Compound, Symmetry, System, Theory, Remark, Electrical resistivity at T = 295 K for a square cross-section interconnect line with 5 nm width [μΩ-cm], Electrical resistivity at T = 295 K for a square cross-section interconnect line with 10 nm width [μΩ-cm], Electrical resistivity at T = 295 K for a square cross-section interconnect line with 20 nm width [μΩ-cm]
LiRuGa2, Fm-3m, "(111) top surface, current along [10-1], single crystal with fully diffuse surfaces", r2SCAN + a Boltzmann size-effect model, not checked against measurements; its bulk resistivity comes from a calculation that missed its lab check, 39.8, 31.2, 27.0
tetra-auricupride (AuCu), -, "(110) single crystal, in-plane transport perpendicular to [001], fully diffuse surface scattering (p = 0)", RPBE + a Boltzmann size-effect model, not checked against measurements; its bulk resistivity comes from a calculation that missed its lab check; the lattice has imaginary phonons at 295 K in one or more functionals, 20.1, 11.6, 7.28